Simulation summary

crystal	symmetry	theory	remark	magnetic moment per atom [Bohr magnetons per atom]
ordered V7Se1.5S16.5	P1	r²SCAN+rVV10	the magnetic order is undecided	0.00
NaTiF4	Pbcn	r²SCAN	-	0.00
BaPbHgF6	P3m1	r²SCAN	-	0.00
Sc5Ca3N7	R3m	r²SCAN	-	0.00
BeTl3F5	Fm-3m	r²SCAN+rVV10	-	0.00
Pb2Rb2S3	I2_13	PBEsol	-	0.00
Heusler AlPt2Sc	-	PBEsol	-	0.00
tetragonal InTlTe2	-	HSE06	-	0.00
CsSrCl3	Imma	r²SCAN+rVV10	-	0.00
ordered Cs0.5Na2.5P	P3m1	r²SCAN	-	0.00
Mn3AgO6	P2/m	r²SCAN+U	-	1.00
LiRbSi2O5	P2_12_12	r²SCAN	-	0.00
InTi3	Pmmn	r²SCAN	-	0.00
I	P-1	r²SCAN+D3	-	0.00
NOCl	Pnma	r²SCAN+D4	-	0.00
RbPrTe4	P4/nbm	PBE	4f moments left out	0.00